DFT results

r²SCAN+rVV10 gives CsTaWO5F2 (No. 8) a net magnetization of 0.00 μ_B/atom.